PBE+D3(BJ) gives cesium calcium bromide (CsCaBr3) (No. 194) a mean electron effective mass of 0.68 electron masses. vdW-DF-cx predicts that Pb3Si3N8 (R3) has a mean electron effective mass of 0.14 electron masses. GGA-PBEsol predicts that zinc titanium tin oxide (Zn2TiSnO6) (No. 146) (uniaxial strain ε = +1.5% along [0001]) has a mean electron effective mass of 1.27 electron masses. GGA-PBEsol gives cadmium magnesium zinc oxide (CdMg2ZnO4) (No. 6) (shear strain of +3.38% between the [010] and [001] directions) a mean electron effective mass of 0.24 electron masses.